As (0001) contact to MoS$_{2}$ monolayer
functional: r²SCAN+rVV10 with HSE06 band edges
remark: this method failed a lab check: a barrier's change between two contacts, against spectra
electron barrier: 0.245 eV
hole barrier: 1.83 eV

P-6m2 NbN(10-10) on P212121 BaSiO3(001)
functional: r²SCAN+rVV10 with HSE06 band edges
remark: this method failed a lab check: a barrier's change between two metals on one substrate
electron barrier: 2.93 eV
hole barrier: 3.53 eV